Calculated properties

Formula, System, Functional, Remark, Result
a-Si3N4 with 4.3 NH2 sites/nm² and 4.3 NH sites/nm², "band of the rock of NH2 bonded to Si (mixed with the Si-N stretch of NH2 bonded to Si; the lower in wavenumber of 2 such; 3 modes per cell) at the reacting site before the step N-H* + SiMe3(NMe2) → N-SiMe3* + HNMe2, computational cell 1.2 nm² in area", rev-vdW-DF2, "not checked against measurements; one small patch, and a learned potential made the glass", IR band intensity per simulation cell (electric field along the surface normal) 42 km/mol
OH-terminated α-cristobalite SiO2(101) with 4.9 single Si-OH groups per nm², "band of the Si-O stretch of OH bonded to Hf and Si (one mode per cell) at the reacting site before the step O-Hf(NEtMe)(OH)2* + H2O → O-Hf(OH)3* + HNEtMe (earlier: Hf(NEtMe)4 binds at O-H and loses NEtMe as HNEtMe, then H2O replaces the grafted group's NEtMe with OH, releasing HNEtMe (twice)), computational cell 1.6 nm² in area", PBEsol, "not checked against measurements; rough, from few k-points", IR intensity per cell summed over both in-plane directions 190 km/mol
otherwise H-covered Si(001)-2×1, "band of the Ge-B stretch of BH2 bonded to Ge and Si (mixed with the wag of BH2 bonded to Ge and Si; bend of SiH bonded to B and two Si; the higher in wavenumber of 2 such; one mode per cell) at the reacting site after the step BH3(g) → BH2* + H* (at the two atoms of one dimer (bare Si and bare Ge)), 2.4 nm² cell", PBEsol, "not checked against measurements; other bonds also changed, which the equation doesn't show; the product may have lower forms; rough, from few k-points", IR intensity per cell summed over both in-plane directions 32 km/mol
Ru(0001) (clean), "band of the skeletal bend at CH bonded to two C, Pt and Ru (the lower in wavenumber of 2 such; one mode per cell) at the reacting site after the step Pt(MeCp)Me3 → C9H15Pt* + H* (Pt(MeCp)Me3 dissociates at a C-H bond of the ring's methyl), computational cell 1.0 nm² in area", rev-vdW-DF2, not checked against measurements; the product may have lower forms, IR band intensity per simulation cell (electric field along the surface normal) 0.0 km/mol
bare Cu(111), "band of the C-C stretch of CH bonded to two C and Ru (the lower in wavenumber of 2 such; one mode per cell) at the reacting site after the step RuCp2 → Ru(C5H5)* + C5H5*, 0.9 nm² cell", rev-vdW-DF2, not checked against measurements; the product may have lower forms, IR band intensity per simulation cell (electric field along the surface normal) 8.6 km/mol
hydroxyl-terminated α-Al2O3(0001) (15.3 μ-OH/nm²), "band of the Mo-O stretch of O bonded to Al and Mo (one mode per cell) at the reacting site before the step O-MoCl4* + H2O → O-MoCl3(OH)* + HCl (earlier: MoCl5 binds at O-H and loses Cl as HCl), computational cell 1.4 nm² in area", r²SCAN+rVV10, not checked against measurements, IR band intensity per simulation cell (electric field along the surface normal) 120 km/mol
clean p(2×2)-reconstructed Ge(100) surface with asymmetric dimers, "band of the Ge-N stretch of N bonded to two C and Ge (one mode per cell) at the reacting site after the step SiMe3(NMe2) → SiMe3* + NMe2*, computational cell 1.3 nm² in area", r²SCAN+rVV10, not checked against measurements; the product may have lower forms, IR band intensity per simulation cell (electric field along the surface normal) 3.7 km/mol
"AlN(10-10), with one OH on each top Al and one H on each top N", "band of the Al-O stretch of OH bonded to Al (mixed with the motion of the slab's own bonds; one mode per cell) at the reacting site after the step O-H* + Hf(NMe2)4 → O-Hf(NMe2)3* + HNMe2, 0.9 nm² cell", PBEsol, "not checked against measurements; the product may have lower forms; rough, from few k-points", IR intensity per cell summed over both in-plane directions 2.2 km/mol
"hydroxylated hexagonal La2O3(0001), with 10.0 OH per nm²", "band of the O-H stretch of weakly hydrogen-bonded OH bonded to three La (the higher in wavenumber of 2 such; one mode per cell) at the reacting site before the step O-H* + O-HfCl3* → (O)2HfCl2* + HCl (earlier: HfCl4 binds at O-H and loses Cl as HCl), 1.2 nm² cell", PBEsol, not checked against measurements; one of several forms of this termination, IR band intensity per simulation cell (electric field along the surface normal) 33 km/mol
"hydroxylated monoclinic HfO2(-111), with 2.3 terminal OH and 2.3 bridging OH per nm²", "band of the antisymmetric Si-C stretch of CH3 bonded to Si (mixed with the rock of CH3 bonded to Si; 2 modes per cell) at the reacting site after the step O-H* + SiMe3(NMe2) → O-SiMe3* + HNMe2, 1.3 nm² cell", PBEsol, "not checked against measurements; the product may have lower forms; rough, from few k-points", IR intensity per cell summed over both in-plane directions 11 km/mol
Mo(110) (clean), "band of the antisymmetric W-C stretch of C bonded to O and W (one mode per cell) at the reacting site after the step W(CO)6 → W(CO)5* + CO*, computational cell 1.1 nm² in area", r²SCAN+rVV10, not checked against measurements; the product may have lower forms, IR band intensity per simulation cell (electric field along the surface normal) 0.1 km/mol
a-InGaZnO4 terminated by OH at an areal density of 6.9 nm⁻², "band of the symmetric C-H stretch of CH3 bonded to C (3 modes per cell) at the reacting site after the step O-H* + Si(OEt)4 → O-Si(OEt)3* + EtOH, computational cell 1.2 nm² in area", PBEsol, "not checked against measurements; one small patch, and a learned potential made the glass; the product may have lower forms", IR band intensity per simulation cell (electric field along the surface normal) 0.9 km/mol